According to r²SCAN+rVV10, a cluster of 6 iridium atoms on the (0001) face of α-Al₂O₃ fluorinated with 15.3 bridging fluorine atoms per square nanometer (lowest heaped or upright form) has a shortest Ir-Ir distance within the cluster of 2.30 Å, a shortest distance to a surface F atom of 2.53 Å, a net Bader charge on the cluster of 0.06 e, a net Hirshfeld spin moment on the cluster of 5.8 μB and an adhesion energy against the free cluster frozen in this shape (positive if bound) of 0.62 eV.
According to r²SCAN+rVV10, a 3-atom iridium nucleus on the clean monoclinic WO₃(001) surface (lowest flat-lying form) has a shortest Ir-Ir distance within the cluster of 2.33 Å, a shortest distance to a surface O atom of 1.91 Å, a net Bader charge on the cluster of 0.99 e, a net Hirshfeld spin moment on the cluster of 1.9 μB and an adhesion energy against the free cluster frozen in this shape (positive if bound) of 5.72 eV.